MAX-phase Ti2GaN, tin-on-gallium substitution, site fraction 1/8 / HSE06 / density of states within about 0.4 eV of the Fermi level 0.318 states/eV per atom
Nb4N5 (I4/m) / AM05 / density of states within about 0.4 eV of the Fermi level 0.247 states/eV per atom
TiNb2Ru3 (101) (P4/mmm, no. 123), t_film = 11.6 Å / rev-vdW-DF2 / density of states within about 0.2 eV of the Fermi level 0.695 states/eV per atom
Sc6PtSn2 (P31m, no. 157), neutral platinum self-interstitial, 27-atom cell, chemical potentials of the pure elements / r2SCAN / defect formation energy -0.78 eV